Calculated properties

HISS gives the In–Nb complex (In(Hf)–Nb(Hf)) in monoclinic hafnia [P2₁/c] (total magnetization (μB): 0 for q = 0, 1 for q = -1) a mass-weighted displacement ΔQ between the charge states (0/-1) of 1.33 amu^½ Å and a largest displacement of an atom between the charge states (0/-1) of 0.10 Å.